DFT results

formula & case & functional & remark & isotropic ⁷⁵As hyperfine coupling a [MHz] & axial ⁷⁵As hyperfine coupling b (A∥ = a + 2b) [MHz] \\
\hline
GaAs & tantalum interstitial, charge +2, spin 3/2, about Td symmetry, nucleus: As with 4 Ga at 2.45 to 2.46 Å, 6.34 Å from the atom with the most spin, mean of 24 alike & hybrid DFT (HSE06) & the isotropic part lacks core polarization; in a test radical the isotropic part was over 25% off the all-electron value & 1.89 & 0.35 \\